With r²SCAN, we obtain for the (110) face of CsSbO2 in C2/c (Cs-terminated, with O beneath) an E_surf of 0.21 J m-2.

Calculations on the (0001) face of Zr2Ta3Ir in P63/mmc (terminated by half a layer of Ir, with Zr beneath) with r²SCAN yield an E_surf of 2.89 J m-2.

Calculations on the (10-11) face of Sc8CO3N3 in R-3m (terminated by half a layer of O2N, with 4 Sc beneath) with r²SCAN yield an E_surf of 2.19 J m-2.

With r²SCAN, we obtain for the (001) face of Zr3Rh7Si4 in C2/m (terminated by half a layer of Zr, with Rh beneath) an E_surf of 2.10 J m-2.

Calculations on the (101) face of DyFe2Ge2 in I4/mmm (terminated by half a layer of Dy, with Fe beneath) with r²SCAN yield an E_surf of 1.67 J m-2.

With r²SCAN, we obtain for the (100) surface of MgIr3Ga2 in P4/mmm (ending in half a plane of MgGa2 over 3 Ir) an E_surf of 2.22 J m-2.

Calculations on the (110) face of Rb3AuPb4 in Pmmn (terminated by half a layer of Rb, with Rb and Pb beneath) with r²SCAN yield an E_surf of 0.20 J m-2.

With r²SCAN, we obtain for the (100) face of TaRuP in Pnma (P-terminated, with Ru beneath) an E_surf of 2.51 J m-2.

Calculations on the (11-20) face of Na2Nb2(P2O7)3 in P63/m (terminated by 4 O, with 2 O (out of P2O2), half a layer of O, 2 P (out of P2O2) and P4O beneath) with r²SCAN yield an E_surf of 0.97 J m-2.

Calculations on the (001) surface of orthorhombic CaZrO3 in Pnma (ending in 2 O over O) with r²SCAN yield an E_surf of 1.32 J m-2.

Calculations on the (010) face of HfSi in Cmcm (Si-terminated, with Hf beneath) with r²SCAN yield an E_surf of 1.83 J m-2.

Calculations on the (011) face of BaCrP2O7 in P-1 (O-terminated, with O and Ba beneath) with r2SCAN+U yield an E_surf of 0.55 J m-2.

With r²SCAN, we obtain for the (001) face of LaMnCoSi2 in I-4m2 (terminated by half a layer of La, with Si beneath) an E_surf of 1.56 J m-2.

Calculations on the (110) face of Mg13Co in C2/m (Mg-terminated, with Mg, Mg and 2 Mg beneath) with r²SCAN yield an E_surf of 0.74 J m-2.

Calculations on the (001) face of Y4Si2O7S3 in I41/amd (terminated by half a layer of S, with 4 O beneath) with r²SCAN yield an E_surf of 0.81 J m-2.

Calculations on the (0001) face of apatite-type Ba5V3O12F (terminated by half a layer of Ba, with 3 O beneath) with r²SCAN yield an E_surf of 0.50 J m-2.

With r²SCAN, we obtain for the (110) face of LiBa2OsO6 in Fm-3m (terminated by 2 O, with LiBa2OsO2 beneath) an E_surf of 0.70 J m-2.

With r²SCAN, we obtain for the (10-11) surface of Ca3Cu2Zn2P4 in P-3m1 (ending in Ca (out of CaP) over Cu, P (out of CaP) and P) an E_surf of 1.12 J m-2.

With r²SCAN, we obtain for the (10-11) face of Zr5Sn3Si in P63/mcm (terminated by half a layer of Zr2Si, with Sn beneath) an E_surf of 1.73 J m-2.

With r²SCAN, we obtain for the (100) face of BiSc6S3 in P21/m (Bi-terminated, with Sc beneath) an E_surf of 0.76 J m-2.

With r²SCAN, we obtain for the (11-20) face of IrO3 in R-3c (terminated by 3 O, with 2 Ir beneath) an E_surf of 0.95 J m-2.

Calculations on the (100) face of Bi2GaO5 in C2/c (O-terminated, with Bi beneath) with r²SCAN yield an E_surf of 0.59 J m-2.

Calculations on the (10-10) face of Nb2CP MAX phase (terminated by P (out of Nb2P), with 2 Nb (out of Nb2P) and 2 C beneath) with r²SCAN yield an E_surf of 1.91 J m-2.

With r²SCAN, we obtain for the (100) face of BaCaV2O7 in Pnma (O-terminated, with Ba beneath) an E_surf of 0.64 J m-2.

Calculations on the (100) face of orthorhombic ZnSiN2 in Pna21 (N-terminated, with ZnSi, N and N beneath) with r²SCAN yield an E_surf of 2.15 J m-2.

With r²SCAN, we obtain for the (103) face of matlockite-type NdOCl (Cl-terminated, with NdO beneath) an E_surf of 0.67 J m-2.

With r²SCAN, we obtain for the (110) face of TaSe4 in P4/mcc (Se-terminated, with Se and Ta beneath) an E_surf of 0.06 J m-2.

Calculations on the (10-14) face of Sc2(SO4)3 in R-3c (ScO2-terminated, with O beneath) with r²SCAN yield an E_surf of 0.73 J m-2.

With r²SCAN, we obtain for the (101) face of δ′-Ti2N (Ti-terminated, with TiN beneath) an E_surf of 2.62 J m-2.

Calculations on the (100) face of AgZrO(AsO4) in C2/c (O-terminated, with O and AgZrOAs beneath) with r²SCAN yield an E_surf of 0.63 J m-2.

Calculations on the (100) surface of CaFe2O4 in Pnma (ending in Ca over O) with r2SCAN+U yield an E_surf of 1.41 J m-2.

Calculations on the (20-1) face of IrTe2 in C2/m (Te-terminated, with Te and Ir beneath) with r²SCAN yield an E_surf of 0.53 J m-2.